DFT results

When Ba2TaS2Se2 (space group I4/mmm, No. 139) is calculated with GGA-PBEsol, the electronic DOS in a window of about ±0.4 eV centered on the Fermi energy is 0.371 states/eV per atom.